DFT results

Task: estimate the ωB97M-V//ωB97X-D3(BJ) result for gaseous SiOCl2 (name: dichlorooxosilicon).
Answer: weight of Si-centered 3s orbitals in the relaxed anion's excess-electron orbital 28 %, weight of Si-centered 3p orbitals in the relaxed anion's excess-electron orbital 24 %, weight of Cl-centered 3p orbitals in the relaxed anion's excess-electron orbital 21 %, weight of O-centered 2p orbitals in the relaxed anion's excess-electron orbital 19 %, proportion of the additional electron's orbital in the relaxed negative ion not described by the free atoms' occupied shells 7 % and RMS radius of the excess-electron orbital in the relaxed anion 1.9 Å

Q: What does ωB97M-V//ωB97X-D3(BJ) give for gaseous SiF2(SH) (name: difluoro(sulfanyl)silicon)?
A: The weight of Si-centered 3s orbitals in the relaxed anion's excess-electron orbital is 32 %, the weight of Si-centered 3p orbitals in the relaxed anion's excess-electron orbital is 31 %, the weight of S-centered 3p orbitals in the relaxed anion's excess-electron orbital is 22 %, the weight of F-centered 2p orbitals in the relaxed anion's excess-electron orbital is 10 %, the proportion of the additional electron's orbital in the relaxed negative ion not described by the free atoms' occupied shells is 5 % and the RMS radius of the excess-electron orbital in the relaxed anion is 1.9 Å.

Q: What does ωB97M-V//ωB97X-D3(BJ) give for gaseous SiBr2I (name: dibromoiodosilyl radical)?
A: The weight of Si-centered 3s orbitals in the relaxed anion's excess-electron orbital is 26 %, the weight of Si-centered 3p orbitals in the relaxed anion's excess-electron orbital is 26 %, the weight of Br-centered 4p orbitals in the relaxed anion's excess-electron orbital is 26 %, the weight of I-centered 5p orbitals in the relaxed anion's excess-electron orbital is 21 % and the RMS radius of the excess-electron orbital in the relaxed anion is 2.3 Å.

Task: estimate the ωB97M-V//ωB97X-D3(BJ) result for gaseous SiCl2(OH) (name: dichloro(hydroxo)silicon).
Answer: weight of Si-centered 3s orbitals in the relaxed anion's excess-electron orbital 33 %, weight of Si-centered 3p orbitals in the relaxed anion's excess-electron orbital 32 %, weight of Cl-centered 3p orbitals in the relaxed anion's excess-electron orbital 27 % and RMS radius of the excess-electron orbital in the relaxed anion 1.9 Å